First-principles data

reaction Ni(tmeda)Cl2* → NiCl2* + tmeda* on Al/Ni-terminated NiAl(110) precovered with 7.3 CH3 per nm², 1.64 nm² cell, tmeda: tetramethylethylenediamine by RPBE//rev-vdW-DF2 (remark: any barrier to entering the layer is left out; DFT didn't follow the whole path; may be bound too weakly, as this method favours another spin) -> apparent activation energy relative to the gas-phase reactant 1.81 eV
SiH3N(CH3)2(ad) → SiH2N(CH3)2(ad) + H(ad) on Ni-terminated δ-Ni2Si(100) (axis lengths b < a < c) with Ni precoverage 22.9 nm⁻², lateral cell area: 1.05 nm² by optB88-vdW//rev-vdW-DF2 (remark: the same calculation in rev-vdW-DF2 missed its lab check on clean surfaces' barriers) -> apparent activation energy relative to the gas-phase reactant -2.48 eV, transition-state energy relative to that on the clean surface, both referenced to the gas phase -0.50 eV
N2H4* dissociation into NH2NH* + H* on the Ir(211) surface at an acac coverage of 1.6 nm⁻², 1.82 nm² cell, acac: acetylacetonate by RPBE//rev-vdW-DF2 (remark: the layer has a lower arrangement that the search missed; the layer rearranges into a lower form than its reference; the search may have missed a lower arrangement of the layer; any barrier to entering the layer is left out) -> apparent activation energy relative to the gas-phase reactant -0.62 eV
dissociation of adsorbed Co(CO)4 into adsorbed Co(CO)3 and CO on mixed Co/Si-terminated CoSi(100) precovered with 20.5 cobalt atoms per nm², lateral cell area: 1.17 nm² by rev-vdW-DF2 (remark: this method missed its lab check on clean surfaces' barriers) -> apparent activation energy relative to the gas-phase reactant -4.53 eV